{"compound": "corrugated-layer lithium iron(III) oxide", "method": "r2SCAN+U", "formation enthalpy [eV/atom]": -1.93, "experiment": "LiFeO2 (cubic, Fm-3m): formation enthalpy -1.993 eV/atom (298 K)"}
{"compound": "Al₆TaV₃O₁₆", "space_group": "P1", "method": "DFT-HSE06", "formation enthalpy [eV/atom]": -3.00}
{"compound": "Co₇Ge₂", "space_group": "C2/m", "method": "DFT-r2SCAN", "formation enthalpy [eV/atom]": 0.03}
{"compound": "ordered Ba₀.₈Sr₀.₂O", "space_group": "I4/m", "method": "DFT-r2SCAN", "formation enthalpy [eV/atom]": -2.79}